Computed values

RaCaOsO$_{6}$ [P312]
functional: DFT (r2SCAN)
m*$_{DOS}$ (electrons): 1.5 mₑ
effective density of states for electrons at T = 300 K: 4.5e+19 per cm³
energy separation to the next conduction band: 0.29 eV
effective mass of a hole (m*$_{h}$): 2.0 mₑ
m$_{dh}$*: 1.8 mₑ
effective density of states for holes at T = 300 K: 5.9e+19 per cm³

K$_{3}$FeO$_{2}$ [P4$_{1}$2$_{1}$2]
functional: DFT (r2SCAN)
m$_{h}$* (∥ c): 5.9 mₑ

ZnSnAsP [I2$_{1}$2$_{1}$2$_{1}$]
functional: GW (G0W0@r2SCAN)
computed band-gap energy: 1.14 eV

Zr$_{4}$In$_{2}$BN [P$\bar{3}$m1]
functional: DFT (r2SCAN)
mean net atomic charge of Zr from Bader analysis: 1.50 e
mean net atomic charge of In from Bader analysis: -0.94 e
mean net atomic charge of B from Bader analysis: -2.12 e
mean net atomic charge of N from Bader analysis: -2.01 e

LaRh3Bi2 [P21/m]
functional: DFT (r2SCAN)
enthalpy of formation: -0.45 eV/atom

LaRhIrP$_{2}$ [P4/nmm]
functional: DFT (r2SCAN)
ε″ (interband, 0.5 eV): 46
ε″ (interband, 0.75 eV): 30
ε″ (interband, 1 eV): 25
ε″ (interband, 1.25 eV): 21
ε″ (interband, 1.5 eV): 17
ε″ (interband, 2 eV): 15

apatite-type strontium chlorophosphate
functional: r2SCAN shifted to the HSE06 gap
long-wavelength refractive index: 1.67
high-frequency dielectric constant: 2.80
index of refraction n for 589 nm light: 1.69
birefringence Δn at long wavelengths: 0.007
optical birefringence at 589 nm: 0.007
Abbe number: 71
measured: refractive index = 1.65 (at 589 nm, along c)

Ba$_{2}$ZnBi$_{2}$ [Cmc2$_{1}$]
functional: hybrid DFT (HSE06)
computed smallest direct band-gap energy E$_{g}$,dir: 0.29 eV
computed band gap with SOC: 0.00 eV

Li$_{4}$MnTaO$_{6}$ [C2]
functional: r2SCAN+U
cell volume per atom: 9.2 Å³/atom

LaMn$_{4}$Si$_{2}$ [P4$_{2}$/mnm]
functional: DFT (r2SCAN)
DOS at E$_{F}$: 0.42 per eV per atom

C6H12N6O8Pt [P21/c]
functional: r2SCAN+rVV10
Pt 5d orbital occupancy per atom: 8.4
normalized first moment of the occupied Pt 5d projected density of states about the VBM: -2.27 eV
C 2p orbital occupancy per atom: 1.6
normalized first moment of the occupied C 2p projected density of states about the VBM: -7.49 eV
O 2p orbital occupancy per atom: 4.6
normalized first moment of the occupied O 2p projected density of states about the VBM: -5.31 eV

ScHfFeCo [F-43m]
functional: DFT (r2SCAN)
ε″ (interband, 3 eV): 17
ε″ (interband, 5 eV): 11

rock salt manganese mononitride
functional: DFT (r2SCAN)
Mn 3d orbital occupancy per atom: 5.2
occupied Mn 3d band center relative to the Fermi level: -3.88 eV
N 2p orbital occupancy per atom: 4.4
occupied N 2p band center relative to the Fermi level: -5.06 eV

Ag2AuTe3 [Immm]
functional: DFT (r2SCAN)
daylight transmission at 10 nm thickness: 67 %
width of the hyperbolic frequency range: 0.00 eV
mean interband ε″ (800–2500 nm): 32

Ba2ScTcO6 [C2/m]
functional: DFT (r2SCAN)
mean net atomic charge of Ba from Bader analysis: 1.61 e
mean net atomic charge of Sc from Bader analysis: 2.01 e
mean net atomic charge of Tc from Bader analysis: 2.30 e
mean net atomic charge of O from Bader analysis: -1.25 e

vacancy-ordered layered perovskite cesium bismuth bromide
functional: r2SCAN+rVV10 shifted to the HSE06 gap
refractive index at 589 nm (E ⊥ c): 2.19
c-axis refractive index at 589 nm: 2.21